## methylated amorphous SiO2 with 2.8 Si-CH3/nm² and 1.4 OH/nm² (model of SiOCH), inhibitor layer of pivalic acid (bound by tBuCOOH + OH* → C5H9O2* + H2O), 1.45 nm² cell
r2SCAN+rVV10 results
remark: this method missed its lab check on layers' densities and losses; another form might fill its gaps; one patch of a glass that a learned potential made; the slab may have a lower form; this layer may not form
θ_sat, until sites run out or further molecules gain over 0.6 eV less than the first: 0.7 molecules per nm²

## non-crystalline Si3N4 with 4.3 surface NH2 and 4.3 surface NH per square nanometer, inhibitor layer of hexanethiol (bound by HexSH → C6H13S* + H*, opening a bond of the surface), 1.16 nm² cell
r2SCAN+rVV10 results
remark: this method missed its lab check on layers' densities and losses; one patch of a glass that a learned potential made; sensitive to the site; the slab has a lower form; this layer may not form
θ_sat, until sites run out or further molecules gain over 1.0 eV less than the first: 2.6 molecules per nm²

## a-Al2O3 (7.2 OH/nm²), inhibitor layer of (dimethylamino)dimethyl(3,3,3-trifluoropropyl)silane (bound by SiMe2(C2H4CF3)(NMe2) + H* → SiC5H10F3* + C2H7N), 1.11 nm² cell
r2SCAN+rVV10 results
remark: this method missed its lab check on layers' densities and losses; one patch of a glass that a learned potential made; the slab has a lower form
θ_sat, until sites run out or further molecules gain over 0.5 eV less than the first: 1.8 molecules per nm²

## Cu (111), bare, inhibitor layer of phenol (bound by phenol → C6H5O* + ½ H2), 1.48 nm² cell
RPBE//r2SCAN+rVV10 results
remark: r2SCAN+rVV10 missed its lab check on layers' densities and losses; the full layer is bonded otherwise than a lone molecule
θ_sat, until sites run out or further molecules gain over 0.5 eV less than the first: 4.7 molecules per nm²

## bare NiSi(010), in the setting Pnma, whose b is the shortest axis, inhibitor layer of (dimethylamino)trimethylsilane (bound by SiMe3(NMe2) → SiC5H14N* + ½ H2), 1.13 nm² cell
RPBE//r2SCAN+rVV10 results
remark: r2SCAN+rVV10 missed its lab check on layers' densities and losses; another form might fill its gaps; the full layer is bonded otherwise than a lone molecule; the slab has a lower form
θ_sat, until sites run out or further molecules gain over 0.5 eV less than the first: 0.9 molecules per nm²

## TiN(100) (clean surface), inhibitor layer of ethanol (bound by EtOH → C2H5O* + ½ H2), 1.78 nm² cell
rev-vdW-DF2//r2SCAN+rVV10 results
remark: r2SCAN+rVV10 missed its lab check on layers' densities and losses
θ_sat, until sites run out or further molecules gain over 0.9 eV less than the first: 6.7 molecules per nm²

## a-HfO2 (6.7 OH/nm²), inhibitor layer of pyrrole (bound by pyrrole + OH* → C4H4N* + H2O), 1.19 nm² cell
rev-vdW-DF2//r2SCAN+rVV10 results
remark: r2SCAN+rVV10 missed its lab check on layers' densities and losses; one patch of a glass that a learned potential made; the full layer is unfavourable at 200 °C and 100 Pa
θ_sat, until sites run out or further molecules gain over 0.5 eV less than the first: 3.3 molecules per nm²

## a-Ta2O5 (4.7 OH/nm²), inhibitor layer of butanethiol (bound by BuSH + OH* → C4H9S* + H2O), 1.27 nm² cell
optB88-vdW//r2SCAN+rVV10 results
remark: r2SCAN+rVV10 missed its lab check on layers' densities and losses; one patch of a glass that a learned potential made; the full layer is unfavourable at 200 °C and 100 Pa; the slab has a lower form
θ_sat, until sites run out or further molecules gain over 0.6 eV less than the first: 3.1 molecules per nm²